Computed values

[r2SCAN, from the optical spectrum] cubic Mg-Ru-Zn compound Mg2RuZn (#225): Drude plasma energy ħω_p = 5.42 eV
[r2SCAN+rVV10] hexagonal sodium tin antimonide (NaSnSb) (#186): total magnetic moment per atom = 0.0 μ_B/atom